First-principles data

Ca2SnSe4 (Pbam), (010) surface, 17.5 Å film / hybrid DFT (HSE06) / CBM depth below vacuum 4.42 eV
Hg2SiTe4(101) surface (I-42m, #121), 16.7 Å thin film / DFT-LDA / CBM depth below vacuum 4.55 eV
fergusonite lutetium niobate(110) surface, 9.3 Å thin film / hybrid DFT (HSE06) / CBM depth below vacuum 1.35 eV
Pb4SSe2Te(11-20) surface (R3m, #160), 10.8 Å thin film / DFT (PBEsol) / CBM depth below vacuum 4.01 eV
In2W3O12 (indium tungstate) (Pbcn, #60), (100) surface, 13.5 Å thin film / optB86b-vdW / CBM depth below vacuum 4.37 eV
Rb2BaSn2Se4 (C2/m), (010) surface, 8.5 Å film / HSE12 / CBM depth below vacuum 2.15 eV
HfPt4S4Se6 (Cm, #8), 2D slab, 1-layer slab / HSE06+D3(BJ) / CBM depth below vacuum 4.48 eV
NiSiSe(010) surface (Pca21, #29), 11.4 Å thin film / DFT (r2SCAN) / CBM depth below vacuum 5.07 eV